Calculated properties

orthorhombic Cd2Al2O5 [Ima2] by the study of doping limits (r2SCAN, against HSE06's band edges) => p-type pinning energy relative to the VBM 0.64 eV
orthorhombic LuCoGa(201) [Pnma] by DFT (r2SCAN) => E_surf 1.61 J/m^2
tetragonal CoPd7(116) [I4/mmm] by RPBE => E_surf 1.24 J/m^2
cubic TiIrGe [F-43m] by r2SCAN, with faces that a learned potential relaxed and DFT didn't => nanoparticle formation energy ΔEf at a size of 5 nm, using slab models relaxed only with a machine-learned interatomic potential -0.496 eV/atom
tetragonal Ni4Al5O [P-4m2] by DFT (r2SCAN) => net spin moment 0.01 Bohr magnetons per atom
monoclinic La5RhTe4 [C2/m] by r2SCAN+rVV10 => B0 55 GPa
tetragonal CoPt8 [I4/mmm] by DFT (r2SCAN) => atomic volume 14.9 Å³ per atom
orthorhombic Re2B [Fddd] by DFT (LDA) => net spin moment 0.00 Bohr magnetons per atom
cubic ZnBeO2 [Ia-3d] by DFT (r2SCAN) => crystal density 4.07 g/cc, formation energy with respect to competing phases 138 meV per atom, cohesive energy 4.88 eV/atom
tetragonal CaTh(AsO4)2 [I-4m2] by DFT (r2SCAN) => net spin moment 0.00 Bohr magnetons per atom
orthorhombic BaLu2S4(101) [Pnma] by r2SCAN+rVV10 => E_surf 0.95 J/m^2
rhombohedral SrMgTe2 [R-3m] by r2SCAN+rVV10 => shear modulus 24 GPa, elastic modulus 61 GPa
monoclinic HgV2O6 [C2/m] by hybrid DFT (HSE06) => calculated energy band gap 3.35 eV
Cu2CdGeSe2S2 [C2], (100) surface by band alignment (HSE06, as a correction to r2SCAN+rVV10) => band-edge margin for hydrogen production at pH 7 with the HSE06 hybrid functional -0.08 eV, E(O₂/H₂O) − EV (HSE06, pH 7) 0.09 eV, HSE06 limiting driving force for water splitting at pH 7 on the most stable surface -0.08 eV
cubic AcAl2 [Fd-3m] by DFT (r2SCAN) => signed spin polarisation of the current (majority +, minority −) 0.00 %, lowest Drude plasma frequency in any crystal direction 4.10 eV, maximum plasma frequency over all directions 4.10 eV, ρλ product 16.8 10⁻¹⁶ Ω m², ρ0λ along the optimal transport axis 16.8 10⁻¹⁶ Ω m², resistivity times electron mean free path along the axis where the product is largest 16.8 10⁻¹⁶ Ω m²
orthorhombic CuBi(001) [Pmma] by r2SCAN+rVV10 => work function Φ 3.94 eV